| Compound | Symmetry | Functional | Result |
|---|---|---|---|
| Cs2Ba2US6 | C2/m | r2SCAN+rVV10 | first-neighbor distance r(U–S) 2.57 angstrom; first-neighbor distance r(Ba–S) 3.11 angstrom; first-neighbor distance r(Cs–S) 3.47 angstrom |
| LaNpF6 | Imm2 | r²SCAN | first-neighbor distance r(La–F) 2.35 angstrom; first-neighbor distance r(Np–F) 2.39 angstrom |
| Sc6PdSe2 | Pnma | r²SCAN | first-neighbor distance r(Sc–Pd) 2.70 angstrom; first-neighbor distance r(Sc–Se) 2.72 angstrom |
| MgMnInCl5 | C2/c | r2SCAN+U+rVV10 | first-neighbor distance r(Mn–Cl) 2.37 angstrom; first-neighbor distance r(Mg–Cl) 2.43 angstrom; first-neighbor distance r(In–Cl) 2.99 angstrom |
| NiPdAs4 | P21/c | r²SCAN | first-neighbor distance r(Ni–As) 2.38 angstrom; first-neighbor distance r(Pd–As) 2.49 angstrom |
| V5B2S | I4/mcm | r²SCAN | d_NN(B–B) 1.86 angstrom; first-neighbor distance r(V–B) 2.21 angstrom; first-neighbor distance r(V–S) 2.40 angstrom |
| ScNiGaN | P4/nmm | r²SCAN | first-neighbor distance r(Ga–N) 1.97 angstrom; first-neighbor distance r(Sc–N) 2.09 angstrom; first-neighbor distance r(Ni–Ga) 2.34 angstrom |
| MgPd2Au5 | Pbam | r²SCAN | first-neighbor distance r(Mg–Au) 2.82 angstrom; first-neighbor distance r(Pd–Au) 2.83 angstrom |